Calculations on a (11$\bar{2}$0)-oriented Li$_2$TiN$_2$ surface in P$\bar{3}$m1, no. 164 (4.6 Å thick layer) with DFT-HSE06 yield a mean distance to the nearest neighbour of 1.963 Å, a distance between the film's outermost nuclei of 3.657 Å and a shortest distance between two atoms of 1.934 Å.
With DFT-r2SCAN, we obtain for a (010)-oriented scandium orthovanadate surface in P2/c, no. 13 (15.6 Å thick layer) a mean distance to the nearest neighbour of 1.806 Å, a distance between the film's outermost nuclei of 14.86 Å and a shortest distance between two atoms of 1.678 Å.